Computed values

| formula | symmetry | system | method | remark | result |
|---|---|---|---|---|---|
| KNi3Sn5 | P6/mmm | (0001) surface, no spin | PBE | - | γ_surf 0.22 J/m² |
| GaAlPSe | P-3m1 | - | optB86b-vdW | - | average volume per atom 22.8 A^3/atom |
| PrAlGe | I41md | (112) surface | r²SCAN | - | γ_surf 0.98 J/m² |
| negatively charged NV center with two side-site germanium atoms in diamond strained by (−2%, +2%, +2%) | - | - | r2SCAN energies of spin-polarised determinants | - | singlet–triplet splitting E(singlet) − E(triplet) -0.062 eV |
| AcRhSi | P213 | - | r²SCAN | - | volumetric mass density 8.56 g cm⁻³; energy relative to competing phases -87 meV/atom; cohesive energy (E_coh) 5.57 eV atom⁻¹; Fermi-level density of states 0.30 per eV per atom |
| gallium-doped germanium with a dopant concentration of 10^20.35 cm⁻³, grown at 900 °C under a hydrogen partial pressure of 10^−2.5 bar | - | - | HSE (25% exact exchange in Si, 33% in Ge) defect energies with mass action | in holes, at the solubility limit | log10 of the maximum achievable doping in cm⁻³ 20.72 |
| ZnCl2 | P-3m1 | (0001) facet | band alignment in G0W0 (on r2SCAN's bands) | - | E_vac − E_VBM at the G0W0 level 9.62 eV; depth of the G0W0 conduction band minimum below the vacuum level at the most stable surface 2.79 eV |
| hexagonal close-packed Lu | - | - | PBE | - | magnetization M 0.00 μB per atom |
| RbCdAs | P63/mmc | - | r²SCAN | - | average volume per atom 32.3 A^3/atom |
| Hg2BeF6 | I-42m | - | r2SCAN+rVV10 | - | calculated electronic band gap 2.26 eV |
| SiO2(0.7 nm)/HfO2(2.4 nm)/TiN heterostructure having 1 Al and 2 Zr in its capping plane, 3 atom(s) missing from its oxygen plane, 4 missing from its contact plane and 2 O incorporated in its second plane | - | - | PBEsol interface line-up with HSE06 oxide band edges | - | effective work function 4.05 eV |
| GaN(10−10) surface with 4 extra Mg and 3 missing Ga (configuration 270073) | - | - | PBEsol | - | energy referenced to the starting point 0.26 eV |
| KNa3Th2P4 | P-3m1 | - | r²SCAN | - | magnetization M 0.00 μB per atom |
| BiInGeO6 | P312 | - | r2SCAN+rVV10 | - | volumetric mass density 7.69 g cm⁻³; energy relative to competing phases 78 meV/atom; cohesive energy (E_coh) 4.42 eV atom⁻¹ |
| Cd2P3Cl | C2/c | - | r2SCAN+rVV10 | - | volumetric mass density 4.40 g cm⁻³; energy relative to competing phases -8 meV/atom; cohesive energy (E_coh) 2.93 eV atom⁻¹ |
| CaAu12Pb3Bi2 | P3m1 | - | r²SCAN | - | magnetization M 0.00 μB per atom |